DFT results

| Crystal | Space group | Case | Method | Result |
|---|---|---|---|---|
| Rb3MgMn2F9 | P-3m1 | - | r2SCAN+U | formation energy from the elements -3.21 eV per atom |
| WNi | P21/m | - | r2SCAN | electronic DOS at the Fermi energy 0.84 per eV per atom |
| SrFeGe3 | I4mm, No. 107 | - | r2SCAN | shear modulus 37.6 GPa; Young's modulus 95.6 GPa; Poisson's ratio 0.27; calculated density 6.02 g/cm³; bulk modulus 69.2 GPa; elastic anisotropy index Aᵁ 0.02 |
| double perovskite Ca2CoTeO6 | - | - | r2SCAN+U | hydrostatic pressure coefficient of the energy gap 20.8 meV/GPa; theoretical bandgap volume deformation potential αV -3.06 eV; theoretical volume deformation potential of the minimum direct band gap -3.06 eV; logarithmic volume derivative of the magnetic moment 0.02; bulk modulus 147 GPa |
| ScCu3Zn6 | P21/c | - | r2SCAN | formation energy from the elements -0.17 eV per atom |
| YHfNi | P4/nmm | - | r2SCAN | ε1 at 633 nm 3.4; imaginary dielectric function ε2(633 nm) 18 |
| C15H14Br2N2O3 | P-1, No. 2 | - | r2SCAN+rVV10 | conduction-band effective mass 4.80 m_0 |
| La3Cu2Sn4 | C2/m, No. 12 | - | r2SCAN | resistivity–mean free path product along the worst axis 45.9 ×10⁻¹⁶ Ω m² |
| IrPtZn6 | Fmmm, No. 69 | 193Ir Mössbauer spectrum | r2SCAN | δ(Ir) relative to metallic Ir -0.81 mm/s |
| lanthanum tungsten nitride (LaWN3) | C2/c, No. 15 | - | r2SCAN | EFG tensor eigenvalue Vzz for W 15.2 ×10²¹ V/m²; electric field gradient asymmetry η at the tungsten nucleus 0.61 |
| PtCu6Zn | P4/mmm, No. 123 | - | r2SCAN | average partial charge on platinum by Bader partitioning -0.74 e; average partial charge on copper by Bader partitioning 0.08 e; average partial charge on zinc by Bader partitioning 0.26 e |
| SrPd2Sb | Pnma, No. 62 | - | r2SCAN | resistivity–mean free path product along the worst axis 47.1 ×10⁻¹⁶ Ω m² |
| EuPaO4 | R-3m, No. 166 | - | r2SCAN | saturation magnetization 0.87 T |
| Ti2Nb2Co | I4/mmm, No. 139 | - | r2SCAN | ε″ (interband, 3 eV) 18; ε″ (interband, 5 eV) 11 |
| Y6AsO12 | R-3, No. 148 | - | r2SCAN | electronic DOS at the Fermi energy 0.46 per eV per atom |
| EuGa4 | I4/mmm, No. 139 | - | r2SCAN | average interband ε₂ between 800 and 2500 nm 36 |
| flinkite (Mn3(AsO4)(OH)4) | - | - | HSE06 | theoretical bandgap 2.98 eV |
| C18H14ClN3 | P-1, No. 2 | - | r2SCAN+rVV10 | EFG tensor eigenvalue Vzz for Cl 33.7 ×10²¹ V/m²; electric field gradient asymmetry η at the chlorine nucleus 0.07; size of the Cl NMR quadrupolar coupling CQ 66.6 MHz; position of the highest-frequency peak in the chlorine NQR spectrum 33.3 MHz |
| ordered In1.5Ga0.5O3 | R-3, No. 148 | - | r2SCAN | EFG tensor eigenvalue Vzz for In -5.52 ×10²¹ V/m²; electric field gradient asymmetry η at the indium nucleus 0.51; size of the In NMR quadrupolar coupling CQ 103 MHz; position of the highest-frequency peak in the indium NQR spectrum 16.8 MHz |
| Cs2Cr(NO3)5 | P3221 | - | r2SCAN+U | effective hole mass along the crystallographic c axis 8.9 m_0 |
| La6YIn | P4/mmm, No. 123 | - | r2SCAN | C11 45.1 GPa; C12 19.3 GPa; C13 22.0 GPa; C33 48.7 GPa; C44 25.1 GPa; C66 23.8 GPa |
| BaPtSn2Si | I4mm, No. 107 | - | r2SCAN | small-sphere absorption in water over the 400–700 nm range 13 μm²/μm³; small-sphere absorption in water over the 700–1350 nm range 6.1 μm²/μm³ |
| Rb2YGaSi4O12 | C2/c, No. 15 | - | r2SCAN | average Bader volume per Rb atom 26.6 Å^3; average Bader volume per Y atom 12.7 Å^3; average Bader volume per Ga atom 8.6 Å^3; average Bader volume per Si atom 2.8 Å^3; average Bader volume per O atom 17.5 Å^3 |
| SrRu2P2 | I4/mmm, No. 139 | - | r2SCAN | reflectance at 450 nm 43 %; reflectance at 550 nm 38 %; reflectance at 633 nm 45 %; reflectance at 650 nm 47 % |